rev-vdW-DF2 gives Al-terminated Ni₂Al₃(101̄1) with an adlayer of CO (slab cell with a surface area of 1.21 nm²) (remark: not checked against measurements; the surface itself rearranges; a forced packing, past saturation) an integral adsorption energy per adsorbate at 14.1 nm⁻² (negative if bound) of -0.56 eV.